First-principles data

monoclinic LiSbSe2 in P2_1/m, (010) facet, 8.6 Å thin film
functional: rev-vdW-DF2
electron affinity (EA): 4.80 eV

BiSbSeTe2, neutral antisite Te on the Se sublattice (Te_Se) in a sheet, 35-atom simulation cell
functional: GGA-PBE
remark: doubtful
valence band maximum below the vacuum level: 5.19 eV

Ge3C in P-6m2, neutral Ge vacancy (site 3 of 3), 32-atom cell
functional: GGA-PBE
density of states within about 0.4 eV of the Fermi energy: 0.231 states/eV per atom

monoclinic Ca2BrCl3 in Pm
functional: GGA-PBEsol
effective mass of electrons: 0.80 mₑ

tetragonal WHfO4 in P4/mmm, (101) facet, 11.4 Å thin film
functional: GGA-PBE
E_vac − EF: 3.80 eV

CaCd2As2 in P-3m1, (11-20) surface, 8.9 Å film
functional: GGA-PBE
valence band maximum below the vacuum level: 4.26 eV

orthorhombic CoMnB4 in Pmm2, (110) facet, 9.4 Å thin film
functional: GGA-PBEsol
density of states within about 0.2 eV of the Fermi energy: 0.390 states/eV per atom

CaB6 in Pm-3m, (110) surface, 8.8 Å film
functional: r²SCAN
mean nearest-neighbor separation: 1.849 Å
film thickness t from the outermost nuclear positions: 7.561 Å
minimum interatomic distance: 1.635 Å

GaAl2N3 in Cmc21
functional: GGA-PBEsol
VRH shear modulus G: 114.4 GPa
Hill Young's modulus EH: 287.6 GPa
ν (Hill average): 0.257
empirically estimated Vickers hardness: 17.27 GPa
longitudinal wave velocity of the polycrystalline aggregate: 9.061 km s⁻¹
transverse wave speed cT in a polycrystalline solid: 5.182 km s⁻¹

trigonal ZnCdSSe in P3m1
functional: DFT-LDA
lattice parameter along the a axis: 3.987 Å
cell length c: 13.26 Å

trigonal Sc2YN3 in P-3m1, (10-10) facet, 8.4 Å thin film
functional: DFT-LDA
mean nearest-neighbor separation: 2.080 Å
film thickness t from the outermost nuclear positions: 6.909 Å
minimum interatomic distance: 1.971 Å

CoZnAsBr in R3m
functional: DFT-LDA
atomic volume: 19.2 Å³/atom

monoclinic ZrHfSi2 in P2_1/m, (010) facet, 5.7 Å thin film
functional: GGA-PBE
mean nearest-neighbor separation: 2.547 Å
film thickness t from the outermost nuclear positions: 3.993 Å
minimum interatomic distance: 2.419 Å

tetragonal CuCoAl2 in P4/mmm, (110) facet, 8.0 Å thin film
functional: r²SCAN
calculated electronic band gap: 0.00 eV

monoclinic TiGeSi in C2/c, (100) facet, 4.2 Å thin film
functional: GGA-PBEsol
mean nearest-neighbor separation: 2.461 Å
film thickness t from the outermost nuclear positions: 2.912 Å
minimum interatomic distance: 2.449 Å

rhombohedral B6As in R-3m
functional: r2SCAN+D4
atomic volume: 9.2 Å³/atom

rock-salt PbTe in Fm-3m, neutral Cu interstitial (Cu_i), 32-atom supercell, Te-rich conditions
functional: MACE-MPA-0 (machine-learned potential)
formation energy E_f: 0.55 eV

hexagonal GaInS2 in P-6m2, neutral missing In atom (V_In), 32-atom simulation cell
functional: PBE+D3(BJ)
remark: doubtful: the moment doesn't fit the electron count, so bands are partly filled on this k-mesh
net magnetic moment of the simulation cell (spin only): 0.563 μ_B
largest atomic spin magnetic moment: 0.128 μ_B

tetragonal TiTaC2 in P4/mmm, neutral antisite Ta on the Ti sublattice (Ta_Ti), 32-atom simulation cell, with respect to the elemental phases
functional: PET-OMat-S (machine-learned potential)
formation energy E_f: 0.58 eV

δ-Al3Ni2 in P-3m1
functional: GGA-PBE
lattice parameter along the a axis: 4.042 Å
cell length c: 4.906 Å
experiment: a = 4.036, c = 4.9 Å (Ni2Al3 type)

Li6GeMoO8 in P2, F substituting for O (next to 5 Li and 1 Mo), 12.5% F
functional: HSE06@PBE
remark: doubtful
calculated width of the largest electronic gap close to EF: 2.207 eV

monoclinic AlGaP2 in Cm, neutral antisite Al on the Ga sublattice (Al_Ga) (site 2 of 2), 32-atom simulation cell, with respect to the elemental phases
functional: MS2
remark: doubtful: it includes the strain energy of another functional's geometry
formation energy E_f: -0.73 eV

monoclinic YCI in C2/m, atomically thin sheet, 2L
functional: optB88-vdW
density of states within about 0.2 eV of the Fermi energy: 0.307 states/eV per atom

hexagonal antiperovskite Ba3NSb
functional: GGA-PBE
remark: doubtful
cell length c: 6.698 Å
mean nearest-neighbor separation: 2.910 Å
experiment: a = 7.534, c = 6.643 Å (2H, BaNiO3 type)